Computed values

Crystal, Functional, Remark, Result
"a single Cu adatom at a close-packed step, with Mn in every second site of its edge, of Cu(100)", transition-state theory on r2SCAN+rVV10 with PBEsol's prefactor, this method missed its lab check on barriers; the added element's arrangement is assumed, rate per path of descending the step by a hop (25 °C) 0.049 s⁻¹; rate per path of descending the step by a hop (100 °C) 31 s⁻¹; rate per path of descending the step by a hop (250 °C) 48000 s⁻¹; rate per path of descending the step by a hop (400 °C) 2.8e+06 s⁻¹
a single Cu adatom at an A step (with a square microfacet) of Ir(111), transition-state theory on RPBE with r2SCAN+rVV10's prefactor, "the same calculation in r2SCAN+rVV10 missed its lab check on barriers; only a scale, as the barrier is under 3 kT", rate per path of descending the step by a hop (250 °C) 1.2e+11 s⁻¹; rate per path of descending the step by a hop (400 °C) 2.3e+11 s⁻¹
"a single Ru adatom at a B step (with a triangular microfacet), with Sn in every third site of its edge, of Ru(0001)", transition-state theory on RPBE with PBEsol's prefactor, the same calculation in r2SCAN+rVV10 missed its lab check on barriers; functionals disagree on its spin; the added element's arrangement is assumed, rate per path of descending the step by a hop (25 °C) 6.1 s⁻¹; rate per path of descending the step by a hop (100 °C) 1300 s⁻¹; rate per path of descending the step by a hop (250 °C) 630000 s⁻¹; rate per path of descending the step by a hop (400 °C) 1.9e+07 s⁻¹
single Ir adatom at a densely packed step edge of Rh(100), transition-state theory on PBEsol, the same calculation in r2SCAN+rVV10 missed its lab check on barriers, rate per path of descending the step by a hop (25 °C) 7.2e-16 s⁻¹; rate per path of descending the step by a hop (100 °C) 2.4e-10 s⁻¹; rate per path of descending the step by a hop (250 °C) 0.00049 s⁻¹; rate per path of descending the step by a hop (400 °C) 1.5 s⁻¹